## NaBaSF (space group P4/nmm, No. 129)
N12 results
softest optical mode frequency at q = 0 (negative if unstable): 63.72 1/cm
mean electronic dielectric constant ε_∞: 3.589
isotropically averaged refractive index n(λ → ∞): 1.895
birefringence (n_e − n_o): -0.074